Simulation summary

crystal, space group, functional, result
Fe2MnGa, F-43m, r²SCAN, number of 4p electrons per gallium atom in filled states 2.9; Ga 4p-band center vs. E_F (occupied states) -3.67 eV
Hf-Fe-Al compound HfFe8Al3, P3m1, r²SCAN, number of 5d electrons per hafnium atom in filled states 3.3; Hf 5d-band center vs. E_F (occupied states) -2.55 eV; number of 3d electrons per iron atom in filled states 6.8; Fe 3d-band center vs. E_F (occupied states) -2.55 eV; number of 3p electrons per aluminum atom in filled states 2.5; Al 3p-band center vs. E_F (occupied states) -3.78 eV
CsLiSeO3·2H2O, Cm, r²SCAN, number of 5p electrons per cesium atom in filled states 6.0; mean energy of the filled cesium 5p states measured from the valence band edge -6.71 eV; number of 1s electrons per hydrogen atom in filled states 0.4; mean energy of the filled hydrogen 1s states measured from the valence band edge -7.00 eV; number of 4p electrons per selenium atom in filled states 2.2; mean energy of the filled selenium 4p states measured from the valence band edge -4.38 eV
Zr2I3Cl3, Amm2, r²SCAN+rVV10, number of 4d electrons per zirconium atom in filled states 2.6; mean energy of the filled zirconium 4d states measured from the valence band edge -3.88 eV; number of 5p electrons per iodine atom in filled states 5.2; mean energy of the filled iodine 5p states measured from the valence band edge -3.88 eV; number of 3p electrons per chlorine atom in filled states 5.4; mean energy of the filled chlorine 3p states measured from the valence band edge -5.28 eV
GaY8Ge3Te4, R-3m, r²SCAN+rVV10, number of 4d electrons per yttrium atom in filled states 2.0; Y 4d-band center vs. E_F (occupied states) -2.28 eV; number of 4s electrons per gallium atom in filled states 1.3; Ga 4s-band center vs. E_F (occupied states) -5.79 eV; number of 4p electrons per gallium atom in filled states 2.5; Ga 4p-band center vs. E_F (occupied states) -0.82 eV
Mg-Ti-Pd compound Mg5TiPd6, Cmmm, r²SCAN, number of 3d electrons per titanium atom in filled states 2.8; Ti 3d-band center vs. E_F (occupied states) -2.36 eV; number of 4d electrons per palladium atom in filled states 9.5; Pd 4d-band center vs. E_F (occupied states) -3.42 eV
Mg2VPt3Sb3 (magnesium vanadium platinum antimonide), Cc, r²SCAN, number of 3d electrons per vanadium atom in filled states 3.8; mean energy of the filled vanadium 3d states measured from the valence band edge -2.05 eV; number of 5d electrons per platinum atom in filled states 9.1; mean energy of the filled platinum 5d states measured from the valence band edge -4.21 eV; number of 5s electrons per antimony atom in filled states 1.7; mean energy of the filled antimony 5s states measured from the valence band edge -10.22 eV
TiTaNb2C4 (titanium tantalum niobium carbide), P2/m, r²SCAN, number of 3d electrons per titanium atom in filled states 2.7; Ti 3d-band center vs. E_F (occupied states) -3.79 eV; number of 5d electrons per tantalum atom in filled states 3.6; number of 4d electrons per niobium atom in filled states 3.9; number of 2p electrons per carbon atom in filled states 3.3; C 2p-band center vs. E_F (occupied states) -4.37 eV